hexagonal intermetallic Ti2ZnAl3 (P63/mmc), (10-10) face, 4.4 Å thick film by r2SCAN+rVV10 => mean density of states in a window of roughly ±0.2 eV centred on E_F 0.708 states/eV per atom
Nb2Mo6CN7 (P3m1), P substituting for N (site 6 of 7), 3.57% P by mBEEF (remark: doubtful: the cells may differ in a second way, such as a distortion that only some of them made, so their differences needn't come from the stated change) => mean density of states in a window of roughly ±0.4 eV centred on E_F 0.298 states/eV per atom
monoclinic SbS2 (C2/m), freestanding sheet, 2-layer stack by optB88-vdW => conduction band minimum below the vacuum level 3.80 eV
ScTlGeBr6 (P312) by SevenNet-l3i5 (machine-learned potential) => B_0 13 GPa